DFT results

[r²SCAN+U] Ac2Mg2O5 (space group Ima2): bulk modulus = 127 GPa